DFT results

1. trigonal MnHfN2 [P3m1, trigonal]: DFT-r2SCAN magnetisation μ₀M with spins free to rotate 0.00 T, net magnetization per magnetic atom after relaxation of the spin directions 0.00 μ_B
2. h-YFO [P6_3cm, hexagonal]: DFT-r2SCAN magnetisation μ₀M with spins free to rotate 0.00 T, net magnetization per magnetic atom after relaxation of the spin directions 0.00 μ_B
3. rhombohedral Fe2WO6 [R3m, rhombohedral]: r2SCAN+U magnetisation μ₀M with spins free to rotate 0.00 T, net magnetization per magnetic atom after relaxation of the spin directions 0.00 μ_B
4. trigonal FePd2Al3 [P-3m1, trigonal]: DFT-r2SCAN magnetisation μ₀M with spins free to rotate 0.00 T, energy gain of the most stable spin configuration, collinear or otherwise, over ferromagnetic alignment 77 meV per magnetic atom